GW (G0W0@LDA) run on NaCl-type MgSe, -2% biaxial strain in the (001) plane finished: calculated band gap = 2.7 eV; vs measured: unstrained MgSe (zincblende, F-43m): band gap 4.0 eV
HSE06 run on AlPO4 in Cmmm, on the lattice of AlAsO4 finished: calculated band gap = 3.8 eV; vs measured: unstrained AlPO4 (phase not stated): optical gap 8.1 eV